Cu5Ni6Sb (P2/m, monoclinic) | DFT (r2SCAN) | mean Bader atomic volume of nickel: 11.3 Å^3 | mean Bader atomic volume of copper: 11.0 Å^3 | mean Bader atomic volume of antimony: 15.8 Å^3